Calculations on wurtzite BAs [P63mc] with r2SCAN yield a B-site V$_{zz}$ of 0.127 ×10²¹ V/m², an electric field gradient asymmetry η at the boron nucleus of 0.00, a modulus of the boron nuclear quadrupole coupling e²Qq/h of 0.125 MHz, a B NQR frequency ν$_{NQR}$ (highest line) of 0.062 MHz, an As-site V$_{zz}$ of 1.29 ×10²¹ V/m² and an electric field gradient asymmetry η at the arsenic nucleus of 0.00.
With r²SCAN+U, we obtain for Ba5Nd8Mn4O21 [I4/m] a Mn-site V$_{zz}$ of 3.69 ×10²¹ V/m², an electric field gradient asymmetry η at the manganese nucleus of 0.11, a modulus of the manganese nuclear quadrupole coupling e²Qq/h of 29.4 MHz and a Mn NQR frequency ν$_{NQR}$ (highest line) of 8.81 MHz.
Calculations on orthorhombic GaNaF$_{4}$ [No. 60] with r2SCAN yield a Na-site V$_{zz}$ of 1.71 ×10²¹ V/m², an electric field gradient asymmetry η at the sodium nucleus of 0.61, a modulus of the sodium nuclear quadrupole coupling e²Qq/h of 4.29 MHz, a Na NQR frequency ν$_{NQR}$ (highest line) of 2.27 MHz, a Ga-site V$_{zz}$ of -9.45 ×10²¹ V/m² and an electric field gradient asymmetry η at the gallium nucleus of 0.06.
Calculations on rhombohedral InAuAgSr [No. 160] with r2SCAN yield an In-site V$_{zz}$ of 13.8 ×10²¹ V/m², an electric field gradient asymmetry η at the indium nucleus of 0.00, a modulus of the indium nuclear quadrupole coupling e²Qq/h of 257 MHz and an In NQR frequency ν$_{NQR}$ (highest line) of 42.9 MHz.
Calculations on hexagonal BiNi$_{2}$Te [No. 187] with r2SCAN yield a Ni-site V$_{zz}$ of -2.60 ×10²¹ V/m², an electric field gradient asymmetry η at the nickel nucleus of 0.00, a modulus of the nickel nuclear quadrupole coupling e²Qq/h of 10.2 MHz, a Ni NQR frequency ν$_{NQR}$ (highest line) of 5.10 MHz, a Bi-site V$_{zz}$ of 27.6 ×10²¹ V/m² and an electric field gradient asymmetry η at the bismuth nucleus of 0.00.
With r²SCAN+rVV10, we obtain for orthorhombic CaAgTl$_{2}$Br$_{5}$ [No. 36] an Ag-site V$_{zz}$ of 10.2 ×10²¹ V/m², an electric field gradient asymmetry η at the silver nucleus of 0.46, a Ca-site V$_{zz}$ of 0.74 ×10²¹ V/m², an electric field gradient asymmetry η at the calcium nucleus of 0.16, a modulus of the calcium nuclear quadrupole coupling e²Qq/h of 0.728 MHz and a Ca NQR frequency ν$_{NQR}$ (highest line) of 0.156 MHz.
With r2SCAN, we obtain for SrRhGa2 [Pnma] a Sr-site V$_{zz}$ of 5.41 ×10²¹ V/m², an electric field gradient asymmetry η at the strontium nucleus of 0.82, a modulus of the strontium nuclear quadrupole coupling e²Qq/h of 39.9 MHz, a Sr NQR frequency ν$_{NQR}$ (highest line) of 6.27 MHz, a Rh-site V$_{zz}$ of -4.12 ×10²¹ V/m² and an electric field gradient asymmetry η at the rhodium nucleus of 0.60.
Calculations on orthorhombic GaGeBr [No. 63] with r²SCAN+rVV10 yield a Ga-site V$_{zz}$ of -16.9 ×10²¹ V/m², an electric field gradient asymmetry η at the gallium nucleus of 0.32, a modulus of the gallium nuclear quadrupole coupling e²Qq/h of 69.9 MHz, a Ga NQR frequency ν$_{NQR}$ (highest line) of 35.5 MHz, a Ge-site V$_{zz}$ of -1.82 ×10²¹ V/m² and an electric field gradient asymmetry η at the germanium nucleus of 0.24.
With r²SCAN+rVV10, we obtain for CaIn4SnSe8 [R3m] a Ca-site V$_{zz}$ of -1.16 ×10²¹ V/m², an electric field gradient asymmetry η at the calcium nucleus of 0.00, a modulus of the calcium nuclear quadrupole coupling e²Qq/h of 1.15 MHz, a Ca NQR frequency ν$_{NQR}$ (highest line) of 0.246 MHz, a Sn-site V$_{zz}$ of -3.19 ×10²¹ V/m² and an electric field gradient asymmetry η at the tin nucleus of 0.00.
With r2SCAN, we obtain for tetragonal CuMgSc$_{4}$ [No. 123] a Mg-site V$_{zz}$ of -0.47 ×10²¹ V/m², an electric field gradient asymmetry η at the magnesium nucleus of 0.00, a modulus of the magnesium nuclear quadrupole coupling e²Qq/h of 2.24 MHz, a Mg NQR frequency ν$_{NQR}$ (highest line) of 0.673 MHz, a Cu-site V$_{zz}$ of -0.42 ×10²¹ V/m² and an electric field gradient asymmetry η at the copper nucleus of 0.00.
Calculations on tetragonal AlYLa [No. 107] with r2SCAN yield an Al-site V$_{zz}$ of -1.99 ×10²¹ V/m², an electric field gradient asymmetry η at the aluminum nucleus of 0.00, a modulus of the aluminum nuclear quadrupole coupling e²Qq/h of 7.06 MHz and an Al NQR frequency ν$_{NQR}$ (highest line) of 2.12 MHz.
Calculations on rhombohedral Re$_{3}$Li$_{4}$O$_{8}$ [No. 166] with r2SCAN yield a Re-site V$_{zz}$ of 25.9 ×10²¹ V/m², an electric field gradient asymmetry η at the rhenium nucleus of 0.10, a modulus of the rhenium nuclear quadrupole coupling e²Qq/h of 1214 MHz and a Re NQR frequency ν$_{NQR}$ (highest line) of 363 MHz.
With r²SCAN+rVV10, we obtain for monoclinic CdOH [No. 12] a Cd-site V$_{zz}$ of -16.7 ×10²¹ V/m², an electric field gradient asymmetry η at the cadmium nucleus of 0.55, an O-site V$_{zz}$ of 11.2 ×10²¹ V/m², an electric field gradient asymmetry η at the oxygen nucleus of 0.03, a modulus of the oxygen nuclear quadrupole coupling e²Qq/h of 6.92 MHz and an O NQR frequency ν$_{NQR}$ (highest line) of 2.07 MHz.
Calculations on tetragonal Al$_{4}$Cu$_{2}$Ni [No. 139] with r2SCAN yield a Ni-site V$_{zz}$ of -1.62 ×10²¹ V/m², an electric field gradient asymmetry η at the nickel nucleus of 0.00, a modulus of the nickel nuclear quadrupole coupling e²Qq/h of 6.36 MHz, a Ni NQR frequency ν$_{NQR}$ (highest line) of 3.18 MHz, a Cu-site V$_{zz}$ of -2.18 ×10²¹ V/m² and an electric field gradient asymmetry η at the copper nucleus of 0.72.
With r2SCAN, we obtain for tetragonal FeYLa$_{2}$Ca [No. 123] a Ca-site V$_{zz}$ of 0.42 ×10²¹ V/m², an electric field gradient asymmetry η at the calcium nucleus of 0.00, a modulus of the calcium nuclear quadrupole coupling e²Qq/h of 0.416 MHz, a Ca NQR frequency ν$_{NQR}$ (highest line) of 0.089 MHz, a La-site V$_{zz}$ of 7.47 ×10²¹ V/m² and an electric field gradient asymmetry η at the lanthanum nucleus of 1.
Calculations on triclinic RaH$_{2}$SiP$_{4}$O$_{14}$ [No. 2] with r2SCAN yield a Ra-site V$_{zz}$ of 32.7 ×10²¹ V/m², an electric field gradient asymmetry η at the radium nucleus of 0.49, a H-site V$_{zz}$ of 2.28 ×10²¹ V/m², an electric field gradient asymmetry η at the hydrogen nucleus of 0.11, a modulus of the hydrogen nuclear quadrupole coupling e²Qq/h of 0.157 MHz and a H NQR frequency ν$_{NQR}$ (highest line) of 0.123 MHz.
Calculations on trigonal Au$_{2}$CaSrSb$_{2}$ [No. 164] with r²SCAN+rVV10 yield a Sr-site V$_{zz}$ of 0.57 ×10²¹ V/m², an electric field gradient asymmetry η at the strontium nucleus of 0.00, a modulus of the strontium nuclear quadrupole coupling e²Qq/h of 4.22 MHz, a Sr NQR frequency ν$_{NQR}$ (highest line) of 0.704 MHz, a Ca-site V$_{zz}$ of 0.21 ×10²¹ V/m² and an electric field gradient asymmetry η at the calcium nucleus of 0.00.
With r²SCAN+rVV10, we obtain for hexagonal Y$_{4}$As$_{3}$Te [No. 194] a Te-site V$_{zz}$ of 3.34 ×10²¹ V/m² and an electric field gradient asymmetry η at the tellurium nucleus of 0.00.
With r²SCAN+rVV10, we obtain for Ba2Pd4PtBi3 [P-4m2] a Ba-site V$_{zz}$ of 1.50 ×10²¹ V/m², an electric field gradient asymmetry η at the barium nucleus of 0.83, a modulus of the barium nuclear quadrupole coupling e²Qq/h of 8.56 MHz and a Ba NQR frequency ν$_{NQR}$ (highest line) of 4.75 MHz.
With r2SCAN, we obtain for Ba2CuAu2 [C2/m] a Cu-site V$_{zz}$ of 5.33 ×10²¹ V/m², an electric field gradient asymmetry η at the copper nucleus of 0.14, a modulus of the copper nuclear quadrupole coupling e²Qq/h of 28.4 MHz and a Cu NQR frequency ν$_{NQR}$ (highest line) of 14.2 MHz.
Calculations on CaRuGa5 [P4/mmm] with r2SCAN yield a Ca-site V$_{zz}$ of -0.76 ×10²¹ V/m², an electric field gradient asymmetry η at the calcium nucleus of 0.00, a modulus of the calcium nuclear quadrupole coupling e²Qq/h of 0.749 MHz and a Ca NQR frequency ν$_{NQR}$ (highest line) of 0.160 MHz.
Calculations on hexagonal AlZnSc [No. 187] with r2SCAN yield a Sc-site V$_{zz}$ of -3.10 ×10²¹ V/m², an electric field gradient asymmetry η at the scandium nucleus of 0.00, a modulus of the scandium nuclear quadrupole coupling e²Qq/h of 16.5 MHz, a Sc NQR frequency ν$_{NQR}$ (highest line) of 3.54 MHz, a Zn-site V$_{zz}$ of 5.96 ×10²¹ V/m² and an electric field gradient asymmetry η at the zinc nucleus of 0.00.
Calculations on monoclinic AuLaSrS$_{3}$ [No. 11] with r²SCAN+rVV10 yield a Sr-site V$_{zz}$ of 2.71 ×10²¹ V/m², an electric field gradient asymmetry η at the strontium nucleus of 0.42, a modulus of the strontium nuclear quadrupole coupling e²Qq/h of 20.0 MHz, a Sr NQR frequency ν$_{NQR}$ (highest line) of 3.28 MHz, a La-site V$_{zz}$ of 3.83 ×10²¹ V/m² and an electric field gradient asymmetry η at the lanthanum nucleus of 0.16.
With r2SCAN, we obtain for cubic BiSr$_{6}$O$_{8}$ [No. 225] a Sr-site V$_{zz}$ of 5.80 ×10²¹ V/m², an electric field gradient asymmetry η at the strontium nucleus of 0.66, a modulus of the strontium nuclear quadrupole coupling e²Qq/h of 42.8 MHz, a Sr NQR frequency ν$_{NQR}$ (highest line) of 6.87 MHz and a Bi-site V$_{zz}$ of 0.00 ×10²¹ V/m².
With r2SCAN, we obtain for hexagonal AuAg$_{2}$Sr$_{3}$Ba$_{3}$ [No. 189] a Ba-site V$_{zz}$ of 3.84 ×10²¹ V/m², an electric field gradient asymmetry η at the barium nucleus of 0.19, a modulus of the barium nuclear quadrupole coupling e²Qq/h of 21.9 MHz, a Ba NQR frequency ν$_{NQR}$ (highest line) of 11.0 MHz, a Sr-site V$_{zz}$ of 1.96 ×10²¹ V/m² and an electric field gradient asymmetry η at the strontium nucleus of 0.67.
Calculations on AgZn2AlTe4 [I-42m] with r²SCAN+rVV10 yield an Ag-site V$_{zz}$ of 1.30 ×10²¹ V/m², an electric field gradient asymmetry η at the silver nucleus of 0.00, a Zn-site V$_{zz}$ of 0.66 ×10²¹ V/m², an electric field gradient asymmetry η at the zinc nucleus of 0.00, a modulus of the zinc nuclear quadrupole coupling e²Qq/h of 1.94 MHz and a Zn NQR frequency ν$_{NQR}$ (highest line) of 0.583 MHz.
With r²SCAN+rVV10, we obtain for SnBi [Imm2] a Sn-site V$_{zz}$ of 0.52 ×10²¹ V/m², an electric field gradient asymmetry η at the tin nucleus of 0.56, a Bi-site V$_{zz}$ of 15.4 ×10²¹ V/m², an electric field gradient asymmetry η at the bismuth nucleus of 0.62, a modulus of the bismuth nuclear quadrupole coupling e²Qq/h of 157 MHz and a Bi NQR frequency ν$_{NQR}$ (highest line) of 25.3 MHz.
Calculations on orthorhombic MnSrOS [No. 62] with r2SCAN yield a Sr-site V$_{zz}$ of 6.09 ×10²¹ V/m², an electric field gradient asymmetry η at the strontium nucleus of 0.75, a modulus of the strontium nuclear quadrupole coupling e²Qq/h of 44.9 MHz, a Sr NQR frequency ν$_{NQR}$ (highest line) of 7.14 MHz, a Mn-site V$_{zz}$ of -6.95 ×10²¹ V/m² and an electric field gradient asymmetry η at the manganese nucleus of 0.39.
Calculations on monoclinic Ga$_{2}$Ag$_{2}$SeS$_{3}$ [No. 5] with r2SCAN yield an Ag-site V$_{zz}$ of 5.54 ×10²¹ V/m², an electric field gradient asymmetry η at the silver nucleus of 0.33, a Ga-site V$_{zz}$ of 0.31 ×10²¹ V/m², an electric field gradient asymmetry η at the gallium nucleus of 0.88, a modulus of the gallium nuclear quadrupole coupling e²Qq/h of 1.29 MHz and a Ga NQR frequency ν$_{NQR}$ (highest line) of 0.723 MHz.
Calculations on monoclinic OsLiRb$_{3}$O$_{4}$ [No. 15] with r2SCAN yield a Li-site V$_{zz}$ of -0.097 ×10²¹ V/m², an electric field gradient asymmetry η at the lithium nucleus of 0.69, a modulus of the lithium nuclear quadrupole coupling e²Qq/h of 0.094 MHz and a Li NQR frequency ν$_{NQR}$ (highest line) of 0.050 MHz.
Calculations on tetragonal SnTl$_{4}$Te$_{3}$ [No. 140] with r²SCAN+rVV10 yield a Tl-site V$_{zz}$ of -13.9 ×10²¹ V/m², an electric field gradient asymmetry η at the thallium nucleus of 0.34, a Sn-site V$_{zz}$ of -2.50 ×10²¹ V/m² and an electric field gradient asymmetry η at the tin nucleus of 0.00.
Calculations on La3Ga3Ge2 [Cmcm] with r2SCAN yield a Ge-site V$_{zz}$ of -9.16 ×10²¹ V/m², an electric field gradient asymmetry η at the germanium nucleus of 0.39, a modulus of the germanium nuclear quadrupole coupling e²Qq/h of 43.4 MHz and a Ge NQR frequency ν$_{NQR}$ (highest line) of 7.14 MHz.